Simulation summary

| compound | space group | case | functional | result |
|---|---|---|---|---|
| ScFe<sub>5</sub> | #191 | sheared by +4.5% between the [1-100] and [11-20] axes | MS-B86bl | DOS near E<sub>F</sub> (about ±0.2 eV) 0.869 states/eV per atom; degree of spin polarisation around E<sub>F</sub> 0.38 %; highest spin magnetic moment among all atomic sites 2.474 μB |
| Zr<sub>2</sub>CuAsP | #156 | at a pressure of 2.5 GPa | DFT (PBEsol) | DOS near E<sub>F</sub> (about ±0.2 eV) 0.516 states/eV per atom |